First-principles data

Q: What does r2SCAN give for TiCu₇Al₅ (Imm2)?
A: The unscreened free-carrier plasma energy ħω_p is 4.25 eV, the minimum principal-axis bare plasma energy ħω_p,min is 3.79 eV, the ħω of the lowest plasmon is 15.98 eV, the plasmonic FOM (−Re ε/Im ε) at 633 nm is 0.20, the percentage of solar radiation absorbed by an opaque slab is 37 % and the luminous transmittance of a 10 nm thick film is 22 %.

Q: What does r2SCAN give for ZrTa2Pd9 (I4/mmm)?
A: The unscreened free-carrier plasma energy ħω_p is 4.24 eV, the minimum principal-axis bare plasma energy ħω_p,min is 3.14 eV, the ħω of the lowest plasmon is 9.85 eV, the percentage of solar radiation absorbed by an opaque slab is 48 %, the luminous transmittance of a 10 nm thick film is 17 % and the width of the photon-energy range with hyperbolic dispersion is 0.00 eV.

Q: What does r2SCAN give for Ba₄CaNb₃O₁₂ (Im3̄m)?
A: The unscreened free-carrier plasma energy ħω_p is 1.75 eV, the ħω of the lowest plasmon is 0.83 eV, the width of the transparent window on the high-energy side of the plasmon is 0.43 eV, the percentage of solar radiation absorbed by an opaque slab is 84 %, the luminous transmittance of a 10 nm thick film is 96 % and the average interband contribution to Im(ε) in the 800–2500 nm range is 0.42.

Q: What does r2SCAN give for Co₂Al₂Ge (P3̄m1)?
A: The unscreened free-carrier plasma energy ħω_p is 4.83 eV, the minimum principal-axis bare plasma energy ħω_p,min is 3.79 eV, the ħω of the lowest plasmon is 18.89 eV, the percentage of solar radiation absorbed by an opaque slab is 50 %, the luminous transmittance of a 10 nm thick film is 38 % and the width of the photon-energy range with hyperbolic dispersion is 0.00 eV.

Task: estimate the r2SCAN result for NiIr₄ZnGa₂ (P4/mmm).
Answer: unscreened free-carrier plasma energy ħω_p 5.09 eV, minimum principal-axis bare plasma energy ħω_p,min 4.85 eV, ħω of the lowest plasmon 20.32 eV, percentage of solar radiation absorbed by an opaque slab 43 %, luminous transmittance of a 10 nm thick film 21 % and width of the photon-energy range with hyperbolic dispersion 0.00 eV

Task: estimate the r2SCAN result for Mg2Pt5GaB2 (P4/mbm).
Answer: unscreened free-carrier plasma energy ħω_p 4.83 eV, minimum principal-axis bare plasma energy ħω_p,min 3.46 eV, ħω of the lowest plasmon 15.91 eV, plasmonic FOM (−Re ε/Im ε) at 633 nm 0.08, percentage of solar radiation absorbed by an opaque slab 40 % and luminous transmittance of a 10 nm thick film 27 %

Q: What does r2SCAN give for Sc2B3C (Pmm2)?
A: The unscreened free-carrier plasma energy ħω_p is 5.16 eV, the minimum principal-axis bare plasma energy ħω_p,min is 4.87 eV, the ħω of the lowest plasmon is 21.05 eV, the percentage of solar radiation absorbed by an opaque slab is 51 %, the luminous transmittance of a 10 nm thick film is 37 % and the width of the photon-energy range with hyperbolic dispersion is 0.00 eV.

Q: What does r2SCAN give for LaMg2PtSi (I4mm)?
A: The unscreened free-carrier plasma energy ħω_p is 4.39 eV, the minimum principal-axis bare plasma energy ħω_p,min is 4.16 eV, the ħω of the lowest plasmon is 12.72 eV, the plasmonic FOM (−Re ε/Im ε) at 633 nm is 0.28, the percentage of solar radiation absorbed by an opaque slab is 43 % and the luminous transmittance of a 10 nm thick film is 26 %.

Q: What does r2SCAN give for CoRh₂Ir (I4/mmm)?
A: The unscreened free-carrier plasma energy ħω_p is 4.13 eV, the minimum principal-axis bare plasma energy ħω_p,min is 3.95 eV, the plasmonic FOM (−Re ε/Im ε) at 633 nm is 0.69, the percentage of solar radiation absorbed by an opaque slab is 23 %, the luminous transmittance of a 10 nm thick film is 9 % and the width of the photon-energy range with hyperbolic dispersion is 0.00 eV.

Task: estimate the r2SCAN result for Co₂TiIn (P4/mmm).
Answer: unscreened free-carrier plasma energy ħω_p 3.57 eV, minimum principal-axis bare plasma energy ħω_p,min 2.23 eV, ħω of the lowest plasmon 14.00 eV, percentage of solar radiation absorbed by an opaque slab 49 %, luminous transmittance of a 10 nm thick film 20 % and width of the photon-energy range with hyperbolic dispersion 0.07 eV

Q: What does r2SCAN give for CaZrP₂ (R3̄m)?
A: The unscreened free-carrier plasma energy ħω_p is 2.06 eV, the minimum principal-axis bare plasma energy ħω_p,min is 1.78 eV, the ħω of the lowest plasmon is 16.93 eV, the percentage of solar radiation absorbed by an opaque slab is 59 %, the luminous transmittance of a 10 nm thick film is 41 % and the width of the photon-energy range with hyperbolic dispersion is 0.00 eV.

Q: What does r2SCAN give for B2 ScPt (Pm-3m)?
A: The unscreened free-carrier plasma energy ħω_p is 7.44 eV, the ħω of the lowest plasmon is 2.63 eV, the width of the transparent window on the high-energy side of the plasmon is 0.00 eV, the plasmonic FOM (−Re ε/Im ε) at 633 nm is 0.98, the percentage of solar radiation absorbed by an opaque slab is 34 % and the luminous transmittance of a 10 nm thick film is 57 %.

Q: What does r2SCAN give for Ti₆Ga₂C (P4/mmm)?
A: The unscreened free-carrier plasma energy ħω_p is 2.66 eV, the ħω of the lowest plasmon is 16.58 eV, the percentage of solar radiation absorbed by an opaque slab is 47 %, the luminous transmittance of a 10 nm thick film is 20 %, the width of the photon-energy range with hyperbolic dispersion is 0.00 eV and the average interband contribution to Im(ε) in the 800–2500 nm range is 30.

Q: What does r2SCAN give for Ca₂Pt₄CuSb₃ (P4̄m2)?
A: The unscreened free-carrier plasma energy ħω_p is 4.26 eV, the minimum principal-axis bare plasma energy ħω_p,min is 3.31 eV, the ħω of the lowest plasmon is 13.85 eV, the plasmonic FOM (−Re ε/Im ε) at 633 nm is 0.25, the percentage of solar radiation absorbed by an opaque slab is 45 % and the luminous transmittance of a 10 nm thick film is 39 %.

Q: What does r2SCAN give for La₃PdAu₃ (Imm2)?
A: The unscreened free-carrier plasma energy ħω_p is 3.41 eV, the minimum principal-axis bare plasma energy ħω_p,min is 2.88 eV, the ħω of the lowest plasmon is 11.40 eV, the plasmonic FOM (−Re ε/Im ε) at 633 nm is 0.39, the percentage of solar radiation absorbed by an opaque slab is 42 % and the luminous transmittance of a 10 nm thick film is 41 %.

Task: estimate the r2SCAN result for Ca3GeN (Pm-3m).
Answer: unscreened free-carrier plasma energy ħω_p 2.92 eV, ħω of the lowest plasmon 6.59 eV, percentage of solar radiation absorbed by an opaque slab 68 %, luminous transmittance of a 10 nm thick film 81 % and average interband contribution to Im(ε) in the 800–2500 nm range 9.7